First-principles data

rev-vdW-DF2 gives a neutral Ag-on-Al antisite (next to 3 Ag and 9 Al) in Ag3Al5 (space group P2/m) (32-atom cell, Ag-rich) (remark: doubtful: it includes the strain energy of another functional's geometry) a formation enthalpy of 0.02 eV.